PtAu3In2 (C2/m)
functional: r2SCAN meta-GGA
average QTAIM atomic volume of Pt: 22.6 Å³
average QTAIM atomic volume of Au: 19.8 Å³
average QTAIM atomic volume of In: 16.7 Å³